First-principles data

According to HSE06, gold replacing titanium in tetragonal strontium titanate (space group I4/mcm) (1 out of 8) (remark: doubtful) has a M_tot per cell of 0.500 μB and a largest local magnetic moment (spin contribution) of 0.233 μB. At the LDA level, Mn substituting for Ni (next to 12 Ni) in Ni7Sn (space group Fm-3m) (1 in 28) (remark: doubtful) shows a M_tot per cell of 8.988 μB. According to HSE06, Ge substituting for N in CdCN2 (space group R-3m) (3.85% Ge) has a M_tot per cell of 1 μB. According to r2SCAN+rVV10, gallium replacing silicon in MgLa2SiO6 (space group R-3) (1 out of 4) has a M_tot per cell of 0.967 μB and a largest local magnetic moment (spin contribution) of 0.047 μB. At the r2SCAN+D3(BJ) level, platinum replacing aluminum (site 2 of 2) in monocalcium aluminate (space group P21/m) (6.25% Pt-doped) shows a M_tot per cell of 1 μB and a largest local magnetic moment (spin contribution) of 0.544 μB. At the mBJ level, phosphorus replacing oxygen in layered lithium chromium oxide (space group R-3m) (1 out of 14) (remark: not the ground state) shows a M_tot per cell of 20 μB and a largest local magnetic moment (spin contribution) of 2.728 μB. At the PBEsol level, antimony replacing sulfur (site 1 of 3) in 6H-zinc sulfide (1 out of 24) (remark: doubtful: the moment doesn't fit the electron count, so bands are partly filled on this k-mesh) shows a M_tot per cell of 0.556 μB and a largest local magnetic moment (spin contribution) of 0.135 μB. At the PBEsol level, iron replacing zinc in CdZn2O3 (space group I-4m2) (1 out of 10) (remark: doubtful: the moment doesn't fit the electron count, so bands are partly filled on this k-mesh) shows a M_tot per cell of 4.815 μB and a largest local magnetic moment (spin contribution) of 3.617 μB.